First-principles data

Calculations on the band of the rock of CH3 bonded to Si (the 3rd highest in wavenumber of 3 such; one mode per cell) at the reacting site after the step O-H* + SiMe3(NMe2) → O-SiMe3* + HNMe2 on hydroxyl-covered monoclinic HfO₂(001) with 7.6 bridged OH groups per nm² (A_cell = 1.1 nm²) with GGA-PBEsol (remark: not checked against measurements; the product may have lower forms) yield an infrared intensity (per cell, field normal to the surface) of 0.0 km/mol.

With binary-encounter-Bethe (BEB) theory on G0W0 levels//ωB97X-D3(BJ), we obtain for gaseous CoCp2 (name: bis(cyclopentadienyl)cobalt) (remark: not checked against measurements; a ground state's spin is unsure) a total electron-impact ionization cross section at 8 eV of 0.278 Å², a total electron-impact ionization cross section at 10 eV of 1.27 Å², a total electron-impact ionization cross section at 12 eV of 2.80 Å², a total electron-impact ionization cross section at 15 eV of 5.88 Å², a total electron-impact ionization cross section at 20 eV of 11.7 Å² and a total electron-impact ionization cross section at 30 eV of 20.2 Å².

Calculations on a single Pb adatom on monolayer MoSe2 with transition-state theory on HSE06//r2SCAN+rVV10 (remark: the same calculation in r2SCAN+rVV10 missed its lab check on barriers; the prefactor is assumed, and may be tenfold off; only a scale, as the barrier is under 3 kT) yield a rate per path of hopping in the easiest direction (400 °C) of 1.1e+12 s⁻¹.

Calculations on an ordered monolayer of the thiol C6HF5S (R-SH → RS* + ½ H2, R = pentafluorophenyl) on unmodified nickel (111) (2.75 molecules/nm², 1 per cell) with rev-vdW-DF2 (remark: not checked against measurements; uncertain by about 0.2 μB; a lower structure may have been missed) yield a change in the ferromagnetic slab's spin moment on coating of -0.8 μB per molecule.

With r2SCAN meta-GGA, we obtain for a Ga atom (bonded to 4 O; 2.86 Å from the defect) at interstitial H (charge -1; as a hydroxyl; nearest metals Zn at 2.6 Å, Zn at 2.7 Å, Ga at 2.7 Å, In at 2.8 Å and Ga at 2.9 Å) in amorphous mixed oxide of indium, gallium and zinc in the atomic proportions 1:3:2 (remark: such values missed their lab check; a learned potential made the glass; metals trap two of the electrons, and in HSE06 such forms are almost never as stable as charge +1) a quadrupole coupling C_Q of ⁷¹Ga of 9.8 MHz and a field-gradient asymmetry η of 0.21.

Calculations on B on Si's site next to C on Si's site in 3C-SiC (F-43m) (3C polytype, charge 0, spin 1/2, about Cs symmetry, nucleus: C with 4 Si at 1.88 to 1.89 Å, 2.94 Å from the atom with the most spin, mean of 2 alike) with PBEsol on HSE06 geometries yield an isotropic ¹³C hyperfine coupling a of 11.5 MHz, an axial ¹³C hyperfine coupling b (A∥ = a + 2b) of 4.44 MHz and a net spin on the atom (in its Voronoi cell) of 0.041 electrons.

With DD-PBE0 on HSE06 geometries, we obtain for a vacant aluminum site next to aluminum-site silicon (VAl–SiAl) in wurtzite AlN (charge -1, spin 1/2, about C1 symmetry, nucleus: Al with 4 N at 1.86 to 1.89 Å, 1.88 Å from the atom with the most spin) (remark: the isotropic part lacks core polarization) an isotropic ²⁷Al hyperfine coupling a of -25.7 MHz and an axial ²⁷Al hyperfine coupling b (A∥ = a + 2b) of 1.35 MHz.

With ωB97M-V//ωB97X-D3(BJ), we obtain for the insertion reaction Si(CH₃)₄ + SiCl₂ → CH₃Si(CH₃)₂SiCl₂CH₃ in the gas phase a Eckart tunneling factor at the highest transition state (100 °C) of 1.1, a Eckart tunneling factor at the highest transition state (200 °C) of 1.1, a Eckart tunneling factor at the highest transition state (300 °C) of 1 and a Eckart tunneling factor at the highest transition state (400 °C) of 1.

Calculations on a Zn atom (bonded to 4 O; to 5 O without the defect; 3.57 Å from the defect) at interstitial H (charge -1; as a hydroxyl; nearest metals Zn at 2.2 Å, Zn at 2.4 Å, Ga at 2.4 Å, Zn at 2.7 Å and Zn at 2.8 Å) in amorphous mixed oxide of indium, gallium and zinc in the atomic proportions 1:3:6 with r2SCAN meta-GGA (remark: such values missed their lab check; a learned potential made the glass; metals trap two of the electrons, and in HSE06 such forms are almost never as stable as charge +1; includes a lasting rearrangement of the glass) yield a quadrupole coupling C_Q of ⁶⁷Zn of 38.0 MHz and a field-gradient asymmetry η of 0.36.

With TASK, we obtain for a single silicon vacancy near the boundary between SiO₂ and (110) Si₀.₇₅Ge₀.₂₅ epitaxially strained to Si (distance into Si₀.₇₅Ge₀.₂₅ from interface 1: 8.7 Å, first coordination shell of 3 Ge and 1 Si) (remark: one site in one model; not converged with the cell's size; the same calculation in HSE06 missed its lab check) an effective correlation energy U (charge +1) of 0.19 eV and an effective correlation energy U (charge 0) of 0.80 eV.

With GGA-PBEsol, we obtain for the band of the Si-O stretch of O bonded to Mo and Si (mixed with the antisymmetric Mo-O stretch of O bonded to Mo and Si; the lower in wavenumber of 2 such; one mode per cell) at the reacting site after the step O-H* + O-MoO2Cl* → (O)2MoO2* + HCl (earlier: MoO2Cl2 binds at O-H and loses Cl as HCl) on (2×1)-reconstructed Si(100) surface with each dimer capped by one OH and one H and all OH on the same side of the row (A_cell = 1.2 nm²) (remark: not checked against measurements; the product may have lower forms; rough, from few k-points) an infrared intensity (per cell, summed over both in-plane directions) of 830 km/mol.

With r2SCAN+rVV10, we obtain for the band of the symmetric C-H stretch of CH3 bonded to three Mo (one mode per cell) at the reacting site before the step Me* → CH2* + H* (earlier: Me is adsorbed alone) on bare Mo(110) (1.1 nm² cell) (remark: not checked against measurements) an infrared intensity (per cell, field normal to the surface) of 0.2 km/mol.

With HSE06 on r2SCAN geometries, we obtain for a Ga atom (bonded to 5 O at 1.86 to 2.04 Å) in a-Ga-Zn-O (cation ratio Ga:Zn = 5:1) (pristine, quenched model 3) (remark: such values missed their lab check; a learned potential made the glass) a quadrupole coupling C_Q of ⁷¹Ga of 19.0 MHz.

Calculations on a vacant zinc site next to zinc-site silver (VZn–AgZn) in zincite (ZnO) (lowest-energy configuration for each charge state) with DD-r2SCAN (remark: not checked against measurements) yield a lowest principal value of the elastic dipole (positive if it expands the crystal) (charge 0) of -3.5 eV, a middle principal value of the elastic dipole (positive if it expands the crystal) (charge 0) of 5.1 eV and a highest principal value of the elastic dipole (positive if it expands the crystal) (charge 0) of 6.9 eV.

With r2SCAN meta-GGA, we obtain for the 11 O atoms (those within 4 Å of the defect) at interstitial H (charge -1; as H on metal; nearest metals In at 1.8 Å, Zn at 1.9 Å, Zn at 2.1 Å, In at 2.9 Å and In at 2.9 Å) in a-In-Zn-O (cation ratio In:Zn = 1:2) (remark: not checked against measurements; a learned potential made the glass; usually not the lowest form at this charge; without the cell's charged background, about 0.2 eV higher per unit of positive charge) a mean initial-state O 1s binding-energy shift (relative to the same atoms without the defect) of -0.16 eV.

Calculations on O atom adsorbed on the Al-terminated NiAl(100) surface with rev-vdW-DF2 yield a shortest bond from adsorbate O to surface Al of 1.76 Å.

With G0W0@ωB97X-D3(BJ)//ωB97X-D3(BJ), we obtain for gaseous SO2Cl2 (name: sulfuryl chloride) (remark: not checked against measurements) a binding energy of occupied level 11 (counted from the highest, with levels of like energy grouped) of 21.3 eV, a binding energy of occupied level 12 (counted from the highest, with levels of like energy grouped) of 27.2 eV, a binding energy of occupied level 13 (counted from the highest, with levels of like energy grouped) of 28.1 eV, a binding energy of occupied level 14 (counted from the highest, with levels of like energy grouped) of 32.8 eV and a binding energy of occupied level 15 (counted from the highest, with levels of like energy grouped) of 35.9 eV.

Calculations on [Bi(C₆H₄O₂)₂]− in water (distorted seesaw, singlet, ligand bound by 4 phenolic O; ligand, in any protonation state: catecholate) with ωB97M-V/SMD//B3LYP-D4 with no outer waters yield a HOMO energy of -7.433 eV, a LUMO energy (may be a diffuse state) of 0.753 eV, a continuum solvation energy of -255.4 kJ/mol and a dipole moment (about the center of mass) of 7.54 D.

Calculations on Al₃Sc(111) / SiO₂(0001) α-quartz (O-terminated) coincidence interface containing interstitial F (areal solute density 1/0.87 nm⁻², commensurate 3:4 surface cells, θ = 30°, ε(SiO₂) = 1.7%, 1.7%) with RPBE (remark: the same calculation in r2SCAN missed its lab check; an idealized interface, with no sites tried inside the SiO2; the partner has distorted; a lower structure may exist; on the faces it's nearly two separate defects; the conductor would break within itself first; the fracture surfaces are metastable; the bare oxygen-rich face may have a lower form) yield a Rice-Wang change in the work of separation per solute atom (negative if embrittling) (solute on the Al3Sc fracture surface) of -0.14 eV.

Calculations on a C atom (bonded to 3 H and C; one of 5 alike) of intact adsorbed Nb(OEt)5 on hydroxylated α-Al₂O₃(0001) termination with 15.3 μ-OH/nm² (θ = 0.73 nm⁻²) with r2SCAN ΔSCF on r2SCAN+rVV10 geometries (remark: its lab check passed, but had no case like this) yield a core-level C 1s binding energy (from the vacuum level of the adsorbate-free surface, calibrated to one measured line) of 289.30 eV.

Calculations on an O atom (bonded to 4 Zn; 2.52 Å from the defect) at an O vacancy (charge 0; the missing O was bonded to 3 Zn; nearest metals Zn at 1.6 Å, Zn at 1.7 Å, Zn at 2.1 Å, Zn at 3.0 Å and Zn at 3.0 Å) in amorphous mixed oxide of indium, gallium and zinc in the atomic proportions 1:1:4 with r2SCAN meta-GGA (remark: not checked against measurements; a learned potential made the glass; with the core hole its sign may differ) yield an initial-state O 1s binding-energy shift (relative to its element's mean in the defect-free film) of 0.40 eV and an initial-state O 1s binding-energy shift (relative to the same atom without the defect) of 0.20 eV.

With r2SCAN+rVV10, we obtain for the band of the C-C stretch of CH bonded to two C and Hf (mixed with the bend of CH bonded to two C and Hf; the 2nd highest in wavenumber of 3 such; 6 modes per cell) at the reacting site after the step O-H* + Hf(MeCp)2Me(OMe) → O-Hf(MeCp)2Me* + MeOH on OH-terminated α-cristobalite SiO₂(101) with 4.9 single Si-OH groups per nm² (A_cell = 1.6 nm²) (remark: not checked against measurements; the product may have lower forms) an infrared intensity (per cell, field normal to the surface) of 2.2 km/mol.

With HSE06 on r2SCAN+rVV10 geometries, we obtain for tetragonal (P42/nmc) HfO2 with Ba on 6.25% of the cation sites and compensating vacancies on 3.12% of the O sites (clamped to the polar phase's (001) plane at 0% biaxial strain, in its own lowest orientation, one quasi-random Hf30Ba2O62 cell) (remark: the same calculation in r2SCAN+rVV10 missed its lab check; the tetragonal cell is distorted, and is tetragonal only on average) an energy relative to the polar Pca21 film of 14.9 meV per formula unit.

With r2SCAN+rVV10, we obtain for perovskite SrTiO3 with 2 Na for Sr and 2 Ta for Ti in 8 formula units (one quasi-random cell, stress-free, space group Cm, pseudocubic axes a ≤ b ≤ c) (remark: this method missed its lab check; the cell is polar, so this may be a frozen ferroelectric's response; its force constants are noisier than usual; omits the quantum motion that keeps real SrTiO3 non-polar) a soft-mode frequency along a of 149 cm-1, a soft-mode frequency along b of 146 cm-1, a soft-mode frequency along c of 146 cm-1, a soft-mode share of the ionic permittivity along a of 0.19, a soft-mode share of the ionic permittivity along b of 0.31 and a soft-mode share of the ionic permittivity along c of 0.31.

With r2SCAN+rVV10//rev-vdW-DF2, we obtain for the reaction Ti(NH2)Cp2* → TiCp2(NH)* + H* on N/Ti-terminated TiN(100) (remark: this method puts whole depositions too far uphill) a reaction energy (each species adsorbed separately) of 0.34 eV.

Calculations on CH3 adsorbed on Ir(211) precovered with 9.1 CO per nm² (1.09 nm² cell) with rev-vdW-DF2 yield a shortest bond from adsorbate C to surface Ir of 2.13 Å and a longest C-H bond length within the adsorbate of 1.10 Å.

With r2SCAN meta-GGA, we obtain for an O atom (neighbours Zn at 1.86 Å (which has 2 O), Zn at 1.92 Å (4 O), Zn at 1.92 Å (4 O); 3.04 Å from the defect) at an O vacancy holding one H (charge 0; as H on metal; the missing O was bonded to 1 Ga and 3 Zn; nearest metals Zn at 1.6 Å, Ga at 1.9 Å, Zn at 2.3 Å, Zn at 2.3 Å and Ga at 3.2 Å) in a-Ga-Zn-O (cation ratio Ga:Zn = 1:5) (remark: a learned potential made the glass; it may ionize in a larger cell; this form is never the stable one in HSE06) a net s spin on the atom (in its PAW sphere) of 0.006 electrons and a net p spin on the atom (in its PAW sphere) of 0.037 electrons.

With r2SCAN meta-GGA, we obtain for Ti replacing Ni at the coincidence-site interface joining the (110) face of NiAl to the N-terminated (000-1) face of wurtzite AlN (on the highest-compression Ni site, 1 solute per 0.93 nm², 8:11 surface-cell ratio, 12.4° in-plane rotation, AlN under 3.7% and -2.7% strain) (remark: not checked against measurements; an idealized interface, with no sites tried inside the AlN) a segregation energy from a substitutional site in bulk NiAl (negative if bound) of -1.23 eV.

Calculations on near-interfacial O_i defect in an a-HfO₂/a-In₃GaZn₂O₈ stack (5.4 Å from interface 2 in a-In₃GaZn₂O₈, bonded to 2 O for q = +2 and to 2 In + 1 Zn for q = -2, EF at the VBM of a-In₃GaZn₂O₈, relative to O₂ molecules) with HISS (remark: one site in one model; not checked against measurements) yield a formation energy (charge 0) of 1.07 eV.

With r2SCAN meta-GGA, we obtain for tetragonal TiO₂ (#136) (rutile-type structure, uniaxial tension along [100], other stresses relaxed) (remark: past the first instability in r2SCAN) a transverse strain (along [010], at 2.5% tensile strain) of -1.5 %, a transverse strain (along [010], at 5% tensile strain) of -2.9 %, a transverse strain (along [010], at 7.5% tensile strain) of -4.1 %, a transverse strain (along [010], at 10% tensile strain) of -5.2 %, a transverse strain (along [010], at 12.5% tensile strain) of -6.1 % and a transverse strain (along [010], at 15% tensile strain) of -6.9 %.

With PBE0-D3(BJ) on r2SCAN+rVV10 geometries, we obtain for the reaction Hf-O + NH3 → Hf-NH2 + H-O of one molecule with one Hf-O bond in amorphous HfAl2O5 (at one 3.89 Å bond picked for a low transition state, with the attacked Hf bonded to 6 O, and the leaving O to 1 Al and 2 Hf at angles of 64°, 67° and 134° to the bond) (remark: a learned potential made the glass; the attacked bond doesn't fully break) a calculated gap of the cell at Γ (in the product) of 6.40 eV.

Calculations on an N atom (in H3N2; bonded to H and N, and to In of the surface) of the adsorbed product of the step N2H4 → NHNH2* + H* (N2H4 dissociates at a bond to H) on clean InP(110) (θ = 0.68 nm⁻²) with r2SCAN+rVV10 (remark: the product may have lower forms) yield a bond length N-H of 1.02 Å, a bond length N-N of 1.46 Å, a bond length N-In (to the surface) of 2.15 Å and a height above the adsorbate-free surface's top heavy atom of 1.2 Å.